SrNi2Zn3 intermetallic in P6/mmm by GGA-PBEsol => single-crystal elastic constant C33 170.7 GPa, single-crystal elastic constant C44 51.68 GPa, Poisson's ratio (Voigt–Reuss–Hill average) 0.295, v_L (polycrystal) 4.658 km s⁻¹, transverse wave speed c_T in a polycrystalline solid 2.513 km s⁻¹, Θ_D (elastic) 331.1 K
CaB12Sn in Fm-3m, neutral v_Ca, 56-atom host supercell, chemical potentials taken from the elemental phases by r²SCAN => energy of formation 5.36 eV
Ca2NiAgC in P4/mmm by r²SCAN => unit-cell edge length a 5.156 angstrom, unit-cell parameter c 3.590 angstrom
In5N4P in Cm by MS-B86bl => electronic DOS in a window of about ±0.4 eV centered on the Fermi energy 0.075 states/eV per atom